Calculated properties

1. wurtzite GaN (space group P63mc), Nb on Ga's site, in its lowest form at each charge: HSE (remark: not checked against measurements) trap level E<sub>t</sub> − E<sub>v</sub> (2+/1+) 2.35 eV, pressure coefficient of ε(+2/+1) − E<sub>V</sub> -4 meV/GPa, pressure coefficient of the energy separation from the (+2/+1) level up to the CBM 42 meV/GPa